DFT results

methylated amorphous SiO2 (a model of SiOCH), with 2.8 Si-CH3 and 1.4 OH per nm², reaction O-[C3H9Si]* + Hf(NMe2)4 → O-Hf(NMe2)3* + [C3H9Si]NMe2 (Hf(NMe2)4 = tetrakis(dimethylamido)hafnium) at a full inhibitor layer of (dimethylamino)trimethylsilane (bound by SiMe3(NMe2) + H* → SiC3H9* + C2H7N; 0.7 per nm²), 1.45 nm² cell by optB88-vdW//r2SCAN+rVV10 (remark: not checked against measurements; an unconfirmed saddle; one patch of a glass that a learned potential made; the slab may have a lower form) => apparent barrier (transition state vs. separated reactants) 0.39 eV, transition-state energy relative to the adsorbed state 1.55 eV